compound & theory & remark & migration barrier of the Si_Ir–V_Ir complex in the [310] direction [eV] & migration barrier of the Si_Ir–V_Ir complex in the [1̄30] direction [eV] \\
\hline
Si diffusion along the Σ5 (001) twist grain boundary in fcc Ir & DFT-PBEsol & the same calculation in r2SCAN missed its lab check & 1.15 & 1.15 \\